Computed values

an As vacancy with added F near the interface of Al2O3 on cation-terminated In0.5Ga0.5As(001), 7.9 Å into the In0.5Ga0.5As from interface 1, the upper cation-terminated (001) face of In0.5Ga0.5As against Al2O3 by HSE06 hybrid DFT (remark: one site in one model) → net spin magnetic moment in charge state +1 1 μB, shortest bond distance from the F atom, to a neighbouring Ga, charge state +1 1.902 Å, atomic charge of F in the intrinsic atomic orbital basis, charge state +1 -0.52 e, peak single-atom spin from Hirshfeld population analysis, on In, in the +1 charge state 0.29 μB
Si vacancy near the interface of a Hf0.5Zr0.5O2/SiO2 stack on Si(001), in Si, 1.7 Å from interface 1 (upper Si(001) face in contact with SiO2), site coordinated by 4 Si by HSE06 hybrid DFT (remark: one site in one model; the defect moves or rebonds away from this site) → net spin magnetic moment in charge state +1 1 μB, R_min(Si-Si) across the vacancy (charge +1) 3.01 Å, peak single-atom spin from Hirshfeld population analysis, on Si, in the +1 charge state 0.53 μB
interstitial hydrogen near the interface of amorphous Al2O3 on (-201) β-Ga2O3, z = 4.7 Å into a-Al2O3 (z = 0 at interface 1), nearest bonded atoms 1 O at q = +1 and 2 Al at q = -1 by HSE06 hybrid DFT (remark: one site in one model) → net spin magnetic moment in charge state -1 0.00 μB, shortest bond distance from the H atom, to a neighbouring Al, charge state -1 1.749 Å, atomic charge of H in the intrinsic atomic orbital basis, charge state -1 -0.28 e
O_i near the Al2O3/GaN(0001) interface, 3.2 Å into the GaN from interface 1, the Ga face, (0001), of GaN against Al2O3, bonded to 4 Ga at charge +2, bonded to 2 Ga + 1 N at charge 0 by HSE06 hybrid DFT (remark: one site in one model; the defect moves or rebonds away from this site) → net spin magnetic moment in charge state +2 2 μB, shortest bond distance from the O atom, to a neighbouring Ga, charge state +2 1.968 Å, atomic charge of O in the intrinsic atomic orbital basis, charge state +2 -0.70 e, peak single-atom spin from Hirshfeld population analysis, on N, in the +2 charge state 0.76 μB
C-for-Si substitution in the near-interface region of the SiO2/4H-SiC(11-20) stack, at a depth of 2.0 Å in amorphous SiO2 from interface 2, with 1 C and 3 O nearest neighbors by HSE06 hybrid DFT (remark: one site in one model; its depth differs with its charge) → net spin magnetic moment in charge state +2 0.00 μB, shortest bond distance from the C atom, to a neighbouring O, charge state +2 1.291 Å, atomic charge of C in the intrinsic atomic orbital basis, charge state +2 0.64 e
•N≡Ga2Al dangling bond with the N replaced by O, near the interface of Si3N4 on polar-face Al0.25Ga0.75N, interface 2 (Si3N4 on N-polar Al0.25Ga0.75N(000-1)), 1.1 Å into the Al0.25Ga0.75N by HSE06 hybrid DFT (remark: one site in one model) → net spin magnetic moment in charge state 0 0.00 μB, shortest bond distance from the O atom, to a neighbouring Al, charge state 0 1.826 Å, atomic charge of O in the intrinsic atomic orbital basis, charge state 0 -0.79 e
interstitial H near the interface of monoclinic ZrO2(001) on amorphous SiO2, 1.5 Å into the amorphous SiO2 from interface 1, bonded to 1 O at charge +1, bonded to 1 Si at charge -1 by HSE06 hybrid DFT (remark: one site in one model; its depth differs with its charge) → net spin magnetic moment in charge state +1 0.00 μB, shortest bond distance from the H atom, to a neighbouring O, charge state +1 0.963 Å, atomic charge of H in the intrinsic atomic orbital basis, charge state +1 0.41 e
V_O–F complex near the m-HfO2(001)/a-SiO2 interface, defect depth 0.5 Å from interface 2, host m-HfO2 by HSE06 hybrid DFT (remark: one site in one model) → net spin magnetic moment in charge state -3 0.00 μB, shortest bond distance from the F atom, to a neighbouring Hf, charge state -3 2.087 Å, atomic charge of F in the intrinsic atomic orbital basis, charge state -3 -0.48 e
near-interfacial O_i defect in an a-Al2O3/a-In3GaZn2O8 stack, depth 2.2 Å in a-Al2O3 from interface 1, q = +2: 1 Al, 1 In and 1 O neighbours, q = -2: 2 Al and 1 In neighbours by HSE06 hybrid DFT (remark: one site in one model) → net spin magnetic moment in charge state 0 0.00 μB, distance from the O atom to its nearest bonded neighbour, O, charge state 0 1.460 Å, atomic charge of O in the intrinsic atomic orbital basis, charge state 0 -0.46 e
an O vacancy with added H near the interface of Al2O3 on Ga-terminated GaAs(001), 0.1 Å into the amorphous Al2O3 from interface 1, the upper cation-terminated (001) face of GaAs against Al2O3 by HSE06 hybrid DFT (remark: one site in one model) → net spin magnetic moment in charge state -1 0.00 μB, shortest bond distance from the H atom, to a neighbouring Al, charge state -1 1.699 Å, atomic charge of H in the intrinsic atomic orbital basis, charge state -1 -0.18 e
a Zn vacancy with added 2 H near the interface of amorphous Al2O3 on ZnO(11-20), 2.3 Å into the ZnO from interface 1 by HSE06 hybrid DFT (remark: one site in one model) → net spin magnetic moment in charge state +1 1 μB, peak single-atom spin from Hirshfeld population analysis, on O, in the +1 charge state 0.51 μB
a Ga dangling bond (backed by three N) with added NH2 near the interface of SiO2 on the polar faces of GaN, 0.6 Å into the GaN from interface 1, the Ga face, (0001), of GaN against SiO2 by HSE06 hybrid DFT (remark: one site in one model; the passivant also bonds to other atoms; its depth differs with its charge) → net spin magnetic moment in charge state +2 0.00 μB
one He atom on free-standing graphene with a 16-atom hole (four rings, fused as in pyrene) whose 10 rim atoms each carry one F, physically adsorbed by RPBE-D3(0) on r²SCAN+rVV10 geometries (remark: the spin state depends on the k-mesh) → net spin magnetisation 0.01 μB
Ga on Hf's site near the interface of amorphous HfO2 on amorphous In3GaZn2O8, 5.8 Å into the amorphous HfO2 from interface 2, at a site bonded to 6 O by HSE06 hybrid DFT (remark: one site in one model) → net spin magnetic moment in charge state 0 1 μB, shortest bond distance from the Ga atom, to a neighbouring O, charge state 0 1.867 Å, atomic charge of Ga in the intrinsic atomic orbital basis, charge state 0 1.05 e, peak single-atom spin from Hirshfeld population analysis, on O, in the 0 charge state 0.79 μB
Ga_Al point defect close to the interface of amorphous Al2O3 on amorphous InGaZnO4, 4-coordinated site (all O) in amorphous Al2O3, 1.3 Å away from interface 2 by HSE06 hybrid DFT (remark: one site in one model) → net spin magnetic moment in charge state 0 0.00 μB, shortest bond distance from the Ga atom, to a neighbouring O, charge state 0 1.794 Å, atomic charge of Ga in the intrinsic atomic orbital basis, charge state 0 1.11 e
Zn on Si's site near the interface of pseudomorphic Si0.75Ge0.25 on Si(001), 2.0 Å into the Si from interface 1, at a site bonded to 4 Si by HSE06 hybrid DFT (remark: one site in one model) → net spin magnetic moment in charge state -1 1 μB, shortest bond distance from the Zn atom, to a neighbouring Si, charge state -1 2.350 Å, atomic charge of Zn in the intrinsic atomic orbital basis, charge state -1 1.23 e, peak single-atom spin from Hirshfeld population analysis, on Si, in the -1 charge state 0.22 μB